Calculated properties

| crystal | space group | method | net magnetic moment μ [Bohr magnetons per atom] |
|---|---|---|---|
| ZrTaV<sub>4</sub> | F-43m | r2SCAN | 0.31 |
| TaFeNiPt | Pmmm | r2SCAN | 0.00 |
| Hf<sub>3</sub>NbS<sub>8</sub> | R-3m | r²SCAN+rVV10 | 0.00 |
| IrWSe<sub>4</sub> | Cm | r²SCAN+rVV10 | 0.00 |
| C<sub>6</sub>H<sub>14</sub>ClEuN<sub>10</sub>O<sub>7</sub> | P-1 | r²SCAN+rVV10 | 0.00 |
| CrTa<sub>2</sub>O<sub>6</sub> | C2/m | r²SCAN+U | 0.00 |
| FeSn<sub>4</sub> | P4/mmm | r2SCAN | 0.00 |
| EuMnNH2 | P4/mmm | r2SCAN | 0.00 |
| BaCo<sub>6</sub>S<sub>8</sub> | R-3 | r2SCAN | 0.00 |
| LaY<sub>2</sub>Ni | Pnma | r2SCAN | 0.24 |
| K<sub>3</sub>Cd<sub>2</sub>PuO<sub>6</sub> | C2/m | r2SCAN | 0.00 |
| Eu<sub>3</sub>Pd<sub>4</sub>P<sub>4</sub> | Pmmm | r2SCAN | 1.85 |